Simulation summary

amorphous SiO2 surface at a coverage of 4.1 OH per nm², O atom (in a molecule with no bond to the surface; bonded to C; accepting 2 H bonds from O) of intact adsorbed acetone, coverage 0.69 per nm² by r²SCAN on r²SCAN+rVV10 geometries (remark: one small patch, and a learned potential made the glass; the surface is metastable, as it has a lower form; at best metastable, as a reacted form is lower) => ground-state Bader charge of O -1.20 e, final-state Bader charge of O, including the core-hole charge -0.69 e, core-hole-induced increase in the adsorbate's Bader electron count (overestimates CT) 0.10
HfO2(-111) (monoclinic, hydroxylated, 2.3 terminal OH nm⁻² + 2.3 bridging OH nm⁻²), surface O atom (bonded to 3 Hf, and to Si of the adsorbate; 1.3 Å below the adsorbate-free surface's top heavy atom) beside the adsorbed product of the step O-H* + Si(nPr)(OMe)3 → O-Si(nPr)(OMe)2* + MeOH, coverage 0.76 per nm² by r²SCAN on r²SCAN+rVV10 geometries (remark: the product may have lower forms) => ground-state Bader charge of O -1.44 e, final-state Bader charge of O, including the core-hole charge -0.87 e